First-principles data

[r²SCAN+rVV10] HfCp(NMe2)3 adsorbed on bare Ru(0001), coverage 0.99 per nm², intact: distortion energy of the surface on adsorption = 0.54 eV, adsorbate distortion energy = 1.91 eV, interaction energy between the distorted adsorbate and distorted surface = -5.84 eV, non-local dispersion part of the adsorption energy = -1.61 eV
[r²SCAN+rVV10] SiMe3Cl adsorbed on bare Cu2O(111), coverage 0.81 per nm², intact (remark: at best metastable, as a reacted form is lower in r2SCAN+rVV10): distortion energy of the surface on adsorption = 0.27 eV, adsorbate distortion energy = 0.08 eV, interaction energy between the distorted adsorbate and distorted surface = -1.39 eV, non-local dispersion part of the adsorption energy = -0.37 eV
[r²SCAN+rVV10] GaMe3 adsorbed on bare β-Ga2O3(010), coverage 0.73 per nm², intact (remark: the surface is metastable, as it has a lower form; at best metastable, as a reacted form is lower in r2SCAN+rVV10): distortion energy of the surface on adsorption = 0.23 eV, adsorbate distortion energy = 0.37 eV, interaction energy between the distorted adsorbate and distorted surface = -2.13 eV, non-local dispersion part of the adsorption energy = -0.45 eV
[r²SCAN+rVV10] BF3/freestanding 1L-MoS2 with V_S in the top S plane at a concentration of 1 per 16 sites of that plane, coverage 0.72 per nm², intact: distortion energy of the surface on adsorption = 0.00 eV, adsorbate distortion energy = 0.00 eV, interaction energy between the distorted adsorbate and distorted surface = -0.26 eV, non-local dispersion part of the adsorption energy = -0.16 eV, change in zero-point energy upon adsorption = 0.01 eV, highest harmonic vibrational frequency of the adsorbate = 1448 cm⁻¹
[r²SCAN+rVV10] MoF6 on α-cristobalite SiO2(101) with 2.4 trimethylsiloxy and 2.4 OH groups per nm², coverage 0.61 per nm², intact (remark: one of several forms of this termination): distortion energy of the surface on adsorption = 0.09 eV, adsorbate distortion energy = 0.01 eV, interaction energy between the distorted adsorbate and distorted surface = -0.50 eV, non-local dispersion part of the adsorption energy = -0.37 eV
[r²SCAN+rVV10] Ni(CO)4-adsorbed hydroxylated α-Al2O3 (0001) surface, 15.3 bridging OH groups/nm², coverage 0.73 per nm², intact: distortion energy of the surface on adsorption = 0.02 eV, adsorbate distortion energy = 0.02 eV, interaction energy between the distorted adsorbate and distorted surface = -0.57 eV, non-local dispersion part of the adsorption energy = -0.33 eV
[r²SCAN+rVV10] octafluorocyclobutane adsorbed on TiN(111), with a full layer of O in the places of the next N, and H on one O in three, coverage 1.08 per nm², intact (remark: an idealized termination): distortion energy of the surface on adsorption = 0.00 eV, adsorbate distortion energy = 0.01 eV, interaction energy between the distorted adsorbate and distorted surface = -0.50 eV, non-local dispersion part of the adsorption energy = -0.32 eV
[r²SCAN+rVV10] PH3 adsorbed on bare wurtzite ZnO(10-10), coverage 0.75 per nm², intact: distortion energy of the surface on adsorption = 0.28 eV, adsorbate distortion energy = 0.09 eV, interaction energy between the distorted adsorbate and distorted surface = -1.42 eV, non-local dispersion part of the adsorption energy = -0.17 eV, change in zero-point energy upon adsorption = 0.09 eV, highest harmonic vibrational frequency of the adsorbate = 2495 cm⁻¹
[r²SCAN+rVV10] TaCl5 on NH-terminated θ-TaN(0001), a complete NH layer occupying the next N sites, coverage 1.12 per nm², intact (remark: an idealized termination): distortion energy of the surface on adsorption = 0.02 eV, adsorbate distortion energy = 0.12 eV, interaction energy between the distorted adsorbate and distorted surface = -0.97 eV, non-local dispersion part of the adsorption energy = -0.50 eV, change in zero-point energy upon adsorption = 0.00 eV, highest harmonic vibrational frequency of the adsorbate = 424 cm⁻¹
[r²SCAN+rVV10] SnEt4 adsorbed on bare Cu(111), coverage 0.67 per nm², intact: distortion energy of the surface on adsorption = 0.00 eV, adsorbate distortion energy = 0.03 eV, interaction energy between the distorted adsorbate and distorted surface = -0.99 eV, non-local dispersion part of the adsorption energy = -0.65 eV
[r²SCAN+rVV10] CpH adsorbed on bare Rh(111), coverage 1.01 per nm², intact: distortion energy of the surface on adsorption = 0.20 eV, adsorbate distortion energy = 1.77 eV, interaction energy between the distorted adsorbate and distorted surface = -4.61 eV, non-local dispersion part of the adsorption energy = -0.60 eV
[r²SCAN+rVV10] atomic H adsorbate on a bare monoclinic HfO2(-111) slab, coverage 0.76 per nm²: distortion energy of the surface on adsorption = 1.88 eV, interaction energy between the distorted adsorbate and distorted surface = -3.16 eV, non-local dispersion part of the adsorption energy = -0.07 eV, change in zero-point energy upon adsorption = 0.30 eV, highest harmonic vibrational frequency of the adsorbate = 3704 cm⁻¹
[r²SCAN+rVV10] BMe3 adsorbed on Si0.5Ge0.5(100)-(2×1), with one H on each dimer atom, coverage 0.82 per nm², intact (remark: one random arrangement of the alloy): distortion energy of the surface on adsorption = 0.01 eV, adsorbate distortion energy = 0.00 eV, interaction energy between the distorted adsorbate and distorted surface = -0.31 eV, non-local dispersion part of the adsorption energy = -0.25 eV
[r²SCAN+rVV10] ZrCl4 adsorbed on Si(111), with one Cl on each top Si atom, coverage 0.87 per nm², intact: distortion energy of the surface on adsorption = 0.00 eV, adsorbate distortion energy = 0.00 eV, interaction energy between the distorted adsorbate and distorted surface = -0.34 eV, non-local dispersion part of the adsorption energy = -0.25 eV, change in zero-point energy upon adsorption = 0.01 eV, highest harmonic vibrational frequency of the adsorbate = 426 cm⁻¹
[r²SCAN+rVV10] WF6(ads) on bare α-phase MoO3(010), coverage 0.77 per nm², intact: distortion energy of the surface on adsorption = 0.01 eV, adsorbate distortion energy = 0.01 eV, interaction energy between the distorted adsorbate and distorted surface = -0.42 eV, non-local dispersion part of the adsorption energy = -0.28 eV
[r²SCAN+rVV10] Mo(C6H6)2 adsorbed on bare W(110), coverage 0.88 per nm², intact (remark: partly dissociated, with a bond stretched by over 18%): distortion energy of the surface on adsorption = 0.63 eV, adsorbate distortion energy = 7.01 eV, interaction energy between the distorted adsorbate and distorted surface = -11.51 eV, non-local dispersion part of the adsorption energy = -1.30 eV
[r²SCAN+rVV10] ZrCp(NMe2)3 adsorbed on bare anatase TiO2(101), coverage 0.52 per nm², intact: distortion energy of the surface on adsorption = 1.87 eV, adsorbate distortion energy = 3.16 eV, interaction energy between the distorted adsorbate and distorted surface = -6.83 eV, non-local dispersion part of the adsorption energy = -1.11 eV
[r²SCAN+rVV10] Ti(NMe2)4 adsorbed on bare Co(0001), coverage 0.68 per nm², intact: distortion energy of the surface on adsorption = 0.66 eV, adsorbate distortion energy = 1.41 eV, interaction energy between the distorted adsorbate and distorted surface = -4.52 eV, non-local dispersion part of the adsorption energy = -1.28 eV
[r²SCAN+rVV10] tBuNH2 adsorbed on bare Ir(111), coverage 0.98 per nm², intact: distortion energy of the surface on adsorption = 0.10 eV, adsorbate distortion energy = 0.10 eV, interaction energy between the distorted adsorbate and distorted surface = -1.94 eV, non-local dispersion part of the adsorption energy = -0.53 eV
[r²SCAN+rVV10] SiCl4 on F-terminated monoclinic ZrO2(-111), 18.0 F per nm², coverage 0.75 per nm², intact (remark: the surface is metastable, as it has a lower form): distortion energy of the surface on adsorption = 0.01 eV, adsorbate distortion energy = 0.01 eV, interaction energy between the distorted adsorbate and distorted surface = -0.48 eV, non-local dispersion part of the adsorption energy = -0.33 eV, change in zero-point energy upon adsorption = 0.01 eV, highest harmonic vibrational frequency of the adsorbate = 619 cm⁻¹
[r²SCAN+rVV10] 1,2,4-triazole adsorbed on amorphous Si2N2O with 1.7 NH2, 3.4 OH and 3.4 NH per nm², coverage 0.85 per nm², intact (remark: one small patch, and a learned potential made the glass; the surface is metastable, as it has a lower form): distortion energy of the surface on adsorption = 0.27 eV, adsorbate distortion energy = 0.04 eV, interaction energy between the distorted adsorbate and distorted surface = -1.17 eV, non-local dispersion part of the adsorption energy = -0.19 eV
[r²SCAN+rVV10] Mo(CO)6 adsorbate on hexagonal La2O3(0001) bearing 10.0 OH per nm² from hydroxylation, coverage 0.83 per nm², intact (remark: one of several forms of this termination; the surface is metastable, as it has a lower form; a bond of the surface opens): distortion energy of the surface on adsorption = 2.79 eV, adsorbate distortion energy = 2.20 eV, interaction energy between the distorted adsorbate and distorted surface = -6.32 eV, non-local dispersion part of the adsorption energy = -0.58 eV
[r²SCAN+rVV10] CO on the GaN(0001) surface with 3/4 ML NH2 and 1/4 ML NH3 on the top Ga atoms, coverage 0.95 per nm², intact (remark: the slab has an unscreened polarization field): distortion energy of the surface on adsorption = 0.00 eV, adsorbate distortion energy = 0.00 eV, interaction energy between the distorted adsorbate and distorted surface = -0.14 eV, non-local dispersion part of the adsorption energy = -0.08 eV, change in zero-point energy upon adsorption = 0.02 eV, highest harmonic vibrational frequency of the adsorbate = 2180 cm⁻¹
[r²SCAN+rVV10] N2O adsorbate on a clean TiSi2(001) substrate (C54 phase), coverage 0.64 per nm², intact (remark: the thin slab distorts; the surface is metastable, as it has a lower form; at best metastable, as a reacted form is lower in r2SCAN+rVV10): distortion energy of the surface on adsorption = 0.76 eV, adsorbate distortion energy = 5.04 eV, interaction energy between the distorted adsorbate and distorted surface = -8.69 eV, non-local dispersion part of the adsorption energy = -0.24 eV, change in zero-point energy upon adsorption = 0.00 eV, highest harmonic vibrational frequency of the adsorbate = 1024 cm⁻¹
[r²SCAN+rVV10] InCl3 on bare NiSi(010), Miller indices referred to the Pnma cell with b as the short axis, coverage 0.89 per nm², intact (remark: partly dissociated, with a bond stretched by over 18%; the thin slab distorts; the surface is metastable, as it has a lower form; at best metastable, as a reacted form is lower in r2SCAN+rVV10): distortion energy of the surface on adsorption = 0.25 eV, adsorbate distortion energy = 3.65 eV, interaction energy between the distorted adsorbate and distorted surface = -7.49 eV, non-local dispersion part of the adsorption energy = -0.57 eV, change in zero-point energy upon adsorption = 0.02 eV, highest harmonic vibrational frequency of the adsorbate = 427 cm⁻¹
[r²SCAN+rVV10] adsorbed Mo(CO)6 on bare Ni(111), coverage 1.20 per nm², intact (remark: at best metastable, as a reacted form is lower in r2SCAN+rVV10): distortion energy of the surface on adsorption = 0.20 eV, adsorbate distortion energy = 2.34 eV, interaction energy between the distorted adsorbate and distorted surface = -5.35 eV, non-local dispersion part of the adsorption energy = -0.96 eV
[r²SCAN+rVV10] AlMe3 adsorbed on bare tetragonal W2N(001), of the β-Mo2N type, coverage 0.68 per nm², intact (remark: the surface is metastable, as it has a lower form): distortion energy of the surface on adsorption = 0.55 eV, adsorbate distortion energy = 4.07 eV, interaction energy between the distorted adsorbate and distorted surface = -7.72 eV, non-local dispersion part of the adsorption energy = -0.65 eV
[r²SCAN+rVV10] WCl5 adsorbed on the Mo(110)(2×1)-O surface with O in threefold hollows at 1/2 ML, coverage 0.89 per nm², intact (remark: partly dissociated, with a bond stretched by over 18%; at best metastable, as a reacted form is lower in r2SCAN+rVV10): distortion energy of the surface on adsorption = 0.52 eV, adsorbate distortion energy = 2.50 eV, interaction energy between the distorted adsorbate and distorted surface = -5.56 eV, non-local dispersion part of the adsorption energy = -0.80 eV, change in zero-point energy upon adsorption = 0.01 eV, highest harmonic vibrational frequency of the adsorbate = 394 cm⁻¹
[r²SCAN+rVV10] CF2 adsorbed on bare InP(110), coverage 0.68 per nm², intact (remark: a bond of the surface opens): distortion energy of the surface on adsorption = 1.29 eV, adsorbate distortion energy = 0.32 eV, interaction energy between the distorted adsorbate and distorted surface = -2.91 eV, non-local dispersion part of the adsorption energy = -0.16 eV, change in zero-point energy upon adsorption = 0.07 eV, highest harmonic vibrational frequency of the adsorbate = 1018 cm⁻¹
[r²SCAN+rVV10] NH3 adsorbed on amorphous Si3N4 with 4.3 F and 4.3 NH per nm², coverage 0.86 per nm², intact (remark: one small patch, and a learned potential made the glass; the surface is metastable, as it has a lower form): distortion energy of the surface on adsorption = 0.70 eV, adsorbate distortion energy = 0.01 eV, interaction energy between the distorted adsorbate and distorted surface = -1.52 eV, non-local dispersion part of the adsorption energy = -0.14 eV, change in zero-point energy upon adsorption = 0.15 eV, highest harmonic vibrational frequency of the adsorbate = 3571 cm⁻¹
[r²SCAN+rVV10] AlMe2Cl on the (111) face of bare Al, coverage 0.91 per nm², intact: distortion energy of the surface on adsorption = 0.07 eV, adsorbate distortion energy = 0.78 eV, interaction energy between the distorted adsorbate and distorted surface = -1.75 eV, non-local dispersion part of the adsorption energy = -0.32 eV